Crystal	Case	Functional	Remark	Lattice thermal conductivity along b at 600 K by the Boltzmann equation in a learned potential [W/(m K)]	Lattice thermal conductivity along c at 600 K by the Boltzmann equation in a learned potential [W/(m K)]
spinel magnesium chromite	temperature: 600	Boltzmann equation in PET-OMat, on a structure that the potential relaxed and DFT didn't	without scattering by spins	21.46	21.46